In2TeSe5 (space group P1) was studied in r2SCAN+rVV10, where its calculated band gap equals 1.26 eV.

Within DFT (r2SCAN), TiAsH (space group P-6m2) is found to have a total magnetic moment per atom of 0.00 Bohr magnetons per atom.

LiMgTiSbO6 (space group R3) was studied in r2SCAN+U, where its total magnetic moment per atom equals 0.00 Bohr magnetons per atom.

Within DFT (r2SCAN), Zn2PN3 (space group P6_3mc) is found to have a bulk modulus K of 181 GPa.